* Pb2ZrTiO6 (I4/m), +0.8% biaxial strain in the (001) plane: DFT-LDA calculated bandgap energy 2.02 eV